HSE06 run on α-Al2O3, hafnium-silicon pair (Hf_Al–Si_Al), energetically preferred configuration in each charge state (remark: the pair may not be bound; not checked against measurements) finished: E_f(strained) − E_f(unstrained) for q = +2 at E_F = E_VBM, hydrostatic ΔV/V_0 = -1.5% = 212 meV, E_f(strained) − E_f(unstrained) for q = +2 at E_F = E_VBM, hydrostatic ΔV/V_0 = +1.5% = -205 meV, formation energy at -2% (001) biaxial strain relative to the unstrained crystal, charge state +2, Fermi level at the valence band maximum = 601 meV, formation energy at +2% (001) biaxial strain relative to the unstrained crystal, charge state +2, Fermi level at the valence band maximum = -131 meV, strain-induced shift in formation energy for the lowest-energy defect orientation, uniaxial stress along [100], -1% strain, q = +2, E_F = E_VBM = 89 meV, strain-induced shift in formation energy for the lowest-energy defect orientation, uniaxial stress along [100], +1% strain, q = +2, E_F = E_VBM = -42 meV
HSE06 run on ordered Hf0.5Zr0.5O2 in #7, gallium-hydrogen pair (Ga_Hf–H_i), alloy with ordered site occupancies, energetically preferred defect structure taken separately for each charge (remark: not checked against measurements) finished: hydrostatic strain-induced shift in formation energy for charge state q = 0 at ΔV/V = -1.5% = 18 meV, hydrostatic strain-induced shift in formation energy for charge state q = 0 at ΔV/V = +1.5% = -29 meV, E_form(ε_biax = -2%) − E_form(ε_biax = 0), (001) plane, q = 0 = -56 meV, E_form(ε_biax = +2%) − E_form(ε_biax = 0), (001) plane, q = 0 = -47 meV, formation energy change ΔE_form of the defect in charge state 0 (uniaxial stress ∥ [100], -1% strain) = 53 meV, formation energy change ΔE_form of the defect in charge state 0 (uniaxial stress ∥ [100], +1% strain) = -65 meV
HSE06 run on wurtzite AlN, carbon-zinc pair (C_N–Zn_Al), energetically preferred configuration in each charge state (remark: not checked against measurements) finished: E_f(strained) − E_f(unstrained) for q = -1 at E_F = E_VBM, hydrostatic ΔV/V_0 = -1.5% = 151 meV, E_f(strained) − E_f(unstrained) for q = -1 at E_F = E_VBM, hydrostatic ΔV/V_0 = +1.5% = -151 meV, formation energy at -2% (001) biaxial strain relative to the unstrained crystal, charge state -1, Fermi level at the valence band maximum = 610 meV, formation energy at +2% (001) biaxial strain relative to the unstrained crystal, charge state -1, Fermi level at the valence band maximum = -612 meV, change in defect formation energy at -1% strain under uniaxial stress along [100], charge state -1, Fermi level at the VBM = 112 meV, change in defect formation energy at +1% strain under uniaxial stress along [100], charge state -1, Fermi level at the VBM = -113 meV
HSE06 run on diamond (C), aluminum-silicon pair (Al_C–Si_C), energetically preferred configuration in each charge state (remark: the pair may not be bound) finished: hydrostatic strain-induced shift in formation energy for charge state q = 0 at ΔV/V = -1.5% = 781 meV, hydrostatic strain-induced shift in formation energy for charge state q = 0 at ΔV/V = +1.5% = -770 meV, formation energy shift for q = 0 under -2% in-plane biaxial strain on (001), energetically preferred orientation = 1809 meV, formation energy shift for q = 0 under +2% in-plane biaxial strain on (001), energetically preferred orientation = -1830 meV, strain-induced shift in formation energy for the lowest-energy defect orientation, uniaxial stress along [110], -1% strain, q = 0 = 333 meV, strain-induced shift in formation energy for the lowest-energy defect orientation, uniaxial stress along [110], +1% strain, q = 0 = -559 meV